DFT results

Li2HfF6 (P-31m) was studied in DD-PBE0, where its calculated energy band gap equals 12.88 eV.